According to r2SCAN, LiBaEuO3 (Cmcm) has an electrons per atom (filled shells, O 2p) of 5.1 and a band centre from the valence band top (filled shells, O 2p) of -2.25 eV.
At the r²SCAN+U level, V(PO$_4$)F (P$\bar{1}$, triclinic) shows an electrons per atom (filled shells, F 2p) of 5.5 and a band centre from the valence band top (filled shells, F 2p) of -4.63 eV.